Calculated properties

DFT-LDA gives ordered RhSi0.5Ge0.5(010) surface (Pmc21) (slab thickness = 12.9 Å) a work function Φ of 4.88 eV. PBE0@PBE predicts that KSn2SiP3 (Pmc21) has a computed band gap of 2.32 eV. RPBE predicts that F substituting for O in ZnO (P42/mnm) (1 in 16) (remark: doubtful: it includes the strain energy of another functional's geometry) has an energy of substitution of -0.12 eV. r2SCAN+D3(BJ) gives ordered Sc0.8In0.2N(100) surface (C2/m) (slab thickness = 18.4 Å) a surface energy of 3.83 J/m^2. PBE0@PBE gives InGa4AlN6(010) surface (Cm) (slab thickness = 4.9 Å) a computed minimum direct band gap of 3.130 eV. DFT (PBEsol) gives HfZr2N3(001) surface (Immm) (slab thickness = 14.4 Å) an average DOS within approximately ±0.2 eV of the Fermi level of 0.373 states/eV per atom. DFT (PBE) gives the (11-20) surface of IrPtAl3 (P3m1) (4.2 Å film) a work function Φ of 4.63 eV. HSE06@PBE predicts that GaAlO3(11-20) surface (R-3) (slab thickness = 4.9 Å) has an electron affinity (EA) of 4.49 eV. PW91 gives ordered Mg0.5Zn0.5Te(11-20) surface (P3m1) (slab thickness = 6.7 Å) a computed minimum direct band gap of 2.304 eV. DFT-LDA gives a 2D slab of 3R-MoS2 (layer count 3) a computed minimum direct band gap of 1.612 eV. DFT (PBEsol) gives a 2D slab of ordered Sn0.5Ge0.5O (remark: doubtful) a lattice parameter a of 5.057 angstrom, a b of 5.081 angstrom and a mean interatomic distance between tin and its 3 nearest neighbouring atoms of 2.155 angstrom. revPBE gives NaLiAsPN4 (I-4) a computed minimum direct band gap of 4.350 eV.